Calculated properties

| formula | system | method | remark | result |
|---|---|---|---|---|
| Ru(CH3NC(CH3)NCH2)(Me-amd) adsorbed on Al-terminated RuAl(100) | Me-amd: N,N'-dimethylacetamidinate | optB88-vdW//rev-vdW-DF2 | the same calculation in rev-vdW-DF2 missed its lab check | formation energy taking Ru(s), CH4(g), NH3(g) and H2(g) as the reference states 6.29 eV |
| reaction Cu(hfac)(cod)* → Cu(cod)* + hfac* on Cu(111) | cod: 1,5-cyclooctadiene, hfac: hexafluoroacetylacetonate | harmonic transition-state theory on RPBE//rev-vdW-DF2 | no saddle was found on the path; the reactant is unbound in this method, so this means little | log10 of the forward rate coefficient in s⁻¹ at 200 °C 1.8; log10 of the forward rate coefficient in s⁻¹ at 300 °C 3.8; log10 of the forward rate coefficient in s⁻¹ at 400 °C 5.3 |